Computed values

| Crystal | Symmetry | System | Method | Remark | Isotropic ⁷³Ge hyperfine constant [MHz] | Uniaxial part (A∥ − A_iso)/2 of the Ge-73 hyperfine tensor [MHz] |
|---|---|---|---|---|---|---|
| rutile GeO₂ | P4₂/mnm | vacant germanium site, charge -3, spin 1/2, about C1 symmetry, nucleus: Ge with 6 O at 1.74 to 1.97 Å, 1.91 Å from the atom with the most spin | DD-PBE0 on HSE06 geometries | the isotropic part lacks core polarization | 10.2 | 0.34 |
| zinc-blende Si₀.₅Ge₀.₅ | - | vacant silicon site, an ordered alloy, charge +1, spin 1/2, about C3v symmetry, nucleus: Ge with 3 Si at 2.40 to 2.42 Å, 3.78 Å from the atom with the most spin, mean of 3 alike | r2SCAN on HSE06 geometries | sensitive to the k-mesh; rough, as it's sensitive to the k-mesh; the isotropic part lacks core polarization | -24.2 | -2.09 |
| β-Si₃N₄ | - | germanium dopant on a silicon site, charge -1, spin 1/2, about Cs symmetry, nucleus: Ge with 4 N at 1.88 to 1.92 Å, part of the defect and with the most spin | DD-PBE0 on HSE06 geometries | this charge is never the stable one; the isotropic part lacks core polarization | -628 | -10.0 |
| low quartz (SiO₂) | - | pair made of a germanium dopant on a silicon site and a nitrogen dopant on an oxygen site, charge 0, spin 1/2, about C1 symmetry, nucleus: Ge with 3 O at 1.73 Å and 1 N at 1.80 Å, part of the defect, 1.8 Å from the atom with the most spin | r2SCAN on HSE06 geometries | the isotropic part lacks core polarization | 22.6 | -0.66 |